First-principles data

Formula & Method & Minimum atom–atom distance between film and substrate [Å] & Interface dipole Δ [eV] \\
\hline
face-centered cubic Pt(100) on an orthorhombic RuAs$_2$(101) substrate & r2SCAN+rVV10 & 2.43 & 1.01 \\